Simulation summary

1. [Sn(C₃H₄N₂)(H₂O)₃]2+ cation in aqueous media, distorted seesaw, singlet, ligand bound by 1 ring N, protonated at ring N; ligand, in any protonation state: imidazole: B3LYP-D4/C-PCM with no outer waters O-H bond length of the most positive H 0.974 Å, zero-point energy 382.9 kJ/mol, coordination number of Sn 4
2. diamond-cubic germanium, silver at a substitutional site: HSE06 distance from the Ag atom to its nearest neighbour, Ge (charge +1) 2.47 Å, displacement of the Ag atom from the lattice site (charge +1) 0.07 Å, distance from the Ag atom to its nearest neighbour, Ge (charge 0) 2.45 Å, displacement of the Ag atom from the lattice site (charge 0) 0.02 Å, distance from the Ag atom to its nearest neighbour, Ge (charge -1) 2.42 Å, displacement of the Ag atom from the lattice site (charge -1) 0.04 Å
3. metallic silver (Fm-3m), Sb substituting for Ag at the (111) coherent twin boundary: r²SCAN (VASP) relaxation volume (far from the fault) 2.7 Å³
4. 3C-carborundum, carbon self-interstitial, 3C polytype, charge +1, spin 1/2, about D2 symmetry, nucleus: C with 4 Si at 1.86 to 1.89 Å, 5.76 Å from the atom with the most spin, mean of 4 alike: HSE06 principal ¹³C hyperfine value (smallest in size) 3.25 MHz, principal ¹³C hyperfine value (middle in size) 3.33 MHz, principal ¹³C hyperfine value (largest in size) 4.49 MHz, core-polarization part of the isotropic ¹³C hyperfine coupling -0.26 MHz
5. amorphous SiO₂ (4.1 OH/nm²), etch step (*O)2SiF2 + HF(g) → (*O)SiF3 + *OH (HF breaking the Si-O back bond), initial bond lengths at one Si site: Si–F 1.58 and 1.58 Å, Si–O 1.59 and 1.61 Å, cell area 1.45 nm²: transition-state theory on ωB97M-V//r²SCAN+rVV10 with a CCSD(T) cluster correction (remark: r2SCAN+rVV10 missed its lab check on barriers; one patch of a glass that a learned potential made; one site of one small amorphous model; the surface is metastable, as it has a lower form) log10 of the rate of crossing the barrier in s⁻¹ (from the gas at 1 Torr, per free site, 25 °C) -8.7, log10 of the rate of crossing the barrier in s⁻¹ (from the gas at 1 Torr, per free site, 250 °C) -4.0, log10 of the rate of crossing the barrier in s⁻¹ (from the gas at 1 Torr, per free site, 600 °C) -1.4, log10 of the rate constant of crossing the barrier in s⁻¹ (from the adsorbed state, 25 °C) -2.8, log10 of the rate constant of crossing the barrier in s⁻¹ (from the adsorbed state, 250 °C) 3.8
6. C_Te point defect in suspended monolayer 2H-WTe₂: r²SCAN+rVV10+SOC (remark: such values missed their lab check) transition level above valence band (0/-1) 0.62 eV, transition level below conduction band (0/-1) 0.24 eV, transition level relative to the vacuum level (0/-1) -3.97 eV, transition level above valence band (-1/-2) 1.33 eV, transition level below conduction band (-1/-2) -0.47 eV, transition level relative to the vacuum level (-1/-2) -3.26 eV
7. a-InGaO (In:Ga = 2:1), O atom (bonded to 4 In; 2.76 Å from the defect) at an O vacancy holding one H (charge +1; as H on metal; the missing O was bonded to 2 In and 1 Ga; nearest metals In at 1.9 Å, In at 2.1 Å, Ga at 2.6 Å, Ga at 3.1 Å and Ga at 3.3 Å): HSE06 on r²SCAN geometries (remark: such values missed their lab check; a learned potential made the glass) quadrupole coupling C_Q of ¹⁷O -1.93 MHz
8. the gas-phase reaction TiF4 + H2S → TiF3(SH) + HF: ωB97M(2)//PBE0-D3(BJ) (remark: not checked against measurements) reaction enthalpy at 298 K 85.2 kJ/mol
9. amorphous In-Ga-Zn oxide (In:Ga:Zn = 2:1:3), Zn atom (neighbours O at 1.92, 1.94 and 2.00 Å; nearest metal Ga at 2.86 Å; 3.33 Å from the defect) at an O vacancy holding one H (charge 0; as H on metal; the missing O was bonded to 1 In and 3 Zn; nearest metals Zn at 1.9 Å, Zn at 2.2 Å, In at 2.2 Å, Zn at 2.4 Å and Zn at 3.2 Å): r2SCAN (remark: not checked against measurements; a learned potential made the glass; it may ionize in a larger cell; the isotropic part lacks core polarization; this form is never the stable one in HSE06) isotropic ⁶⁷Zn hyperfine coupling 79.0 MHz, principal ⁶⁷Zn hyperfine value (smallest in size) 69.0 MHz, principal ⁶⁷Zn hyperfine value (middle in size) 73.0 MHz, principal ⁶⁷Zn hyperfine value (largest in size) 93.0 MHz
10. dissociative electron ionisation of an isolated RhOF₂ molecule into RhF₂⁺, atomic oxygen and 2 outgoing electrons: ωB97M-V//ωB97X-D3(BJ) (remark: not checked against measurements; unsure, as CCSD(T) disagrees) thermochemical threshold energy at 0 K 13.57 eV
11. the gas-phase reaction SiH3(OEt) → SiH4 + MeCHO: PBE0-D3(BJ) (remark: not checked against measurements) reaction enthalpy at 298 K 147.7 kJ/mol, reaction entropy at 298 K and 1 bar 142 J/(mol K)
12. hydrogen-passivated Si(100)-2×1 surface with a single H on every dimer atom, O atom (in C11H21O2; bonded to H and C; donating an H bond to O) of reacted 2,2,6,6-tetramethyl-3,5-heptanedione (enol) (turned into C11H21O2 (with H from the slab, on Si)), coverage 0.42 × 10¹⁴ cm⁻²: HSE06 ΔSCF on r²SCAN+rVV10 geometries (remark: not checked against measurements; other products may be lower) core-level O 1s binding-energy shift (relative to O bonded to H and C in gaseous Hthd) -1.07 eV
13. amorphous In2O3, O atom (bonded to 4 In; 3.14 Å from the defect) at interstitial H (charge -1; as a hydroxyl; nearest metals In at 2.2 Å, In at 2.4 Å, In at 2.5 Å, In at 3.0 Å and In at 3.4 Å): LAK on r²SCAN geometries (remark: such values missed their lab check; a learned potential made the glass; it may ionize in a larger cell; metals trap two of the electrons, and in HSE06 such forms are almost never as stable as charge +1) quadrupole coupling C_Q of ¹⁷O -3.15 MHz
14. shorted thin-film capacitor of wurtzite-structured AlN(0001) with O-terminated IrO₂(100) as top and bottom electrodes, single-domain slab with 8 cation planes, rutile-structured IrO₂ strained to match it: LDA on r²SCAN+rVV10 geometries (remark: not checked against measurements; an electrode reconstructed; an interface reacted) out-of-plane electric field in the film (negative if it opposes the polarization) -1.4 MV/cm
15. InGaZnO₄ in the amorphous state, O atom (bonded to 1 In and 2 Ga; 3.28 Å from the defect) at an O vacancy (charge 0; the missing O was bonded to 3 In and 1 Zn; nearest metals In at 1.7 Å, Zn at 1.7 Å, In at 2.3 Å, In at 2.6 Å and Ga at 3.6 Å): r2SCAN (remark: such values missed their lab check; a learned potential made the glass) quadrupole coupling C_Q of ¹⁷O 5.59 MHz, field-gradient asymmetry η 0.61
16. fluorinated ZnO(10-10) in the wurtzite structure, 11.9×10¹⁴ F/cm², reaction Zn* + 2 F* + 2 SiCl4(g) → Zn vacancy + ZnCl2(g) + 2 SiFCl3(g) at a top Zn atom (originally bonded to 4 F and 1 O), cell area 1.34 nm²: r²SCAN+rVV10 (remark: this method missed its lab check on which materials etch; the surface is metastable, as it has a lower form) overall reaction energy per atom removed 0.36 eV
17. the aqueous equilibrium [CrF5(H2O)]²⁻ + F⁻ ⇌ [CrF6]³⁻ + H2O: ωB97M-V/SMD//B3LYP-D4 with 12 explicit outer waters (remark: this method missed its lab check; the method's mean absolute error on like measurements is 1.8 log units) log10 of the binding constant at 25 °C -1.7, standard Gibbs energy of reaction at 25 °C 9.5 kJ/mol
18. bare NiSi(010), in the setting Pnma, whose b is the shortest axis, surface Ni atom (bonded to 6 Si; 2.0 Å below the surface's top heavy atom; one of 4 alike): r²SCAN+rVV10 (remark: the thin slab distorts; the surface is metastable, as it has a lower form) shortest bond length Ni-Si 2.22 Å, longest bond length Ni-Si 2.58 Å
19. clean Mo(110), N atom (in H3N2; bonded to 2 H and N, and to Mo of the surface) of the adsorbed product of the step N2H4 → NHNH2* + H* (N2H4 dissociates at a bond to H), coverage 0.89 × 10¹⁴ cm⁻²: r²SCAN ΔSCF on r²SCAN+rVV10 geometries (remark: not checked against measurements; the product may have lower forms) core-level N 1s binding-energy shift (relative to N bonded to 2 H and N in gaseous N2H4, after adding the adsorbate-free surface's work function) -0.82 eV, initial-state part of the N 1s shift (relative to N bonded to 2 H and N in gaseous N2H4, after adding the adsorbate-free surface's work function) 2.82 eV, final-state (screening) part of the N 1s shift (relative to N bonded to 2 H and N in gaseous N2H4, after adding the adsorbate-free surface's work function) -3.64 eV
20. (10-12)[1-210] STGB in hcp Hf: RPBE (remark: not checked against measurements) work of separation 3.19 J/m²
21. gas-phase reaction ZrCp2I2 → ZrCp2I + I: a collision-limit estimate on r²SCAN-D4//PBE0-D3(BJ) (remark: not checked against measurements) log10 of an upper bound on the high-pressure rate constant in s⁻¹ (200 °C) -13.6, log10 of an upper bound on the high-pressure rate constant in s⁻¹ (300 °C) -8.2, log10 of an upper bound on the high-pressure rate constant in s⁻¹ (400 °C) -4.5
22. interstitial hydrogen near the interface between HfO₂ and Si(001), 0.6 Å into the Si from interface 1, the upper (001) face of Si against HfO2, bonded to 1 O at charge +1, bonded to 1 Hf + 1 Si at charge -1: TASK (remark: one site in one model; one charge is only metastable; its depth differs with its charge; the same calculation in HSE06 missed its lab check) transition level above valence band of Si (+1/0) 1.98 eV, transition level above valence band of Si (+1/-1) 1.09 eV
23. Ru(0001) with 4.0×10¹⁴ Cl/cm² on its terrace, etch step *RuCl2 + *Cl → RuCl3(g) (the Ru is an adatom, and takes Cl from the terrace), cell area 1.01 nm²: RPBE//r²SCAN+rVV10 (remark: not checked against measurements; other bonds change too; the open-shell product is less sure) reaction energy (to the separated products) 3.76 eV, desorption energy of the gaseous product 3.34 eV
24. Sc₃RuC₄ (Immm), r2SCAN-optimized geometry with lattice parameters a < b < c: PBEsol (remark: the lattice has imaginary phonons at 295 K in one or more functionals) product ρλ of resistivity and mean free path (constant mean free path, along a) 19.1 ×10⁻¹⁶ Ω m², product ρλ of resistivity and mean free path (constant mean free path, along b) 14.1 ×10⁻¹⁶ Ω m², product ρλ of resistivity and mean free path (constant mean free path, along c) 55.6 ×10⁻¹⁶ Ω m², product ρλ of resistivity and mean free path (constant mean free path, from the conductivity's mean over directions) 21.3 ×10⁻¹⁶ Ω m²